Computed values

Formula  Symmetry  Case  Method  Remark  Specific surface energy [J m⁻²]  experimental value
AgAlSSe(010)  Cc, monoclinic  12.2 Å film  r²SCAN  doubtful: it includes the strain energy of another functional's geometry  0.5  -
Au₂AgSn(11-20)  P-6m2, hexagonal  8.3 Å film  LDA  -  0.7  -
LiCdPtSn(110)  F-43m, cubic  9.2 Å film  r²SCAN+rVV10  doubtful: it includes the strain energy of another functional's geometry  0.9  -
monoclinic ZrO₂(001)  -  5.2 Å film  PBEsol  -  1.3  ZrO2 (monoclinic, P21/c): mean surface energy 1.9 J/m² (surface enthalpy, derived from calorimetric data)
CdHgSeTe(11-20)  P3m1, trigonal  4.6 Å film  LDA  doubtful: it includes the strain energy of another functional's geometry  0.2  -
MoAl₅(10-10)  P6₃22, hexagonal  4.2 Å film  MACE-MPA-0 (machine-learned potential)  -  1.8  -
Fe(001)  Fm-3m, cubic  8.5 Å film  EAM (force field)  -  1.6  Fe (bcc, Im-3m): mean surface energy 2.1 J/m²
ScAlN₂(010)  C2/m, monoclinic  4.5 Å film  LAK  doubtful: it includes the strain energy of another functional's geometry  3.1  -
MgZnO₂(010)  Cm, monoclinic  4.9 Å film  PBE+D3  doubtful: it includes the strain energy of another functional's geometry  1.5  -
Au₂AgPd(11-20)  P-6m2, hexagonal  5.8 Å film  MACE-MPA-0 (machine-learned potential)  -  1.0  -
vacancy-ordered double perovskite Rb2PdCl6  Fm-3m  (111) surface, 22.7 Å film  vdW-DF  doubtful: it includes the strain energy of another functional's geometry  0.2  -
TaMoC₂(11-20)  P-6m2, hexagonal  5.9 Å film  r²SCAN  -  3.1  -
NaAuSe(11-20)  P6₃/mmc, hexagonal  4.4 Å film  revPBE+D3  doubtful: it includes the strain energy of another functional's geometry  0.7  -
B1 ZrN(001)  -  20.5 Å film  r²SCAN+rVV10  doubtful: it includes the strain energy of another functional's geometry  1.8  -
Fe₂CuNi(110)  P4/mmm, tetragonal  5.4 Å film  PBE  -  2.1  -
RhPb₂(101)  I4/mcm, tetragonal  6.6 Å film  PET-OMat-S (machine-learned potential)  -  0.6  -